{"compound": "amorphous Hf62Si26Y12 oxynitride with 40% N", "method": "r²SCAN with HSE06's shift", "remark": "a learned potential made the glass", "calculated band gap energy by the Tauc method [eV]": 3.743, "n (λ = 633 nm)": 2.219}
{"compound": "amorphous As45Se55", "method": "r²SCAN with HSE06's shift", "remark": "a learned potential made the glass; this method failed a lab check: Tauc gap, between like materials", "calculated band gap energy by the Tauc method [eV]": 1.508}
{"compound": "amorphous 58.5HfO2–39WO3–2.6La2O3 (mol%)", "method": "r²SCAN with HSE06's shift", "remark": "a learned potential made the glass", "calculated band gap energy by the Tauc method [eV]": 4.263, "n (λ = 633 nm)": 2.028}
{"compound": "amorphous 94.2SiO2–5.8Al2O3 (mol%)", "method": "r²SCAN with HSE06's shift", "remark": "a learned potential made the glass", "calculated band gap energy by the Tauc method [eV]": 7.444, "n (λ = 633 nm)": 1.477}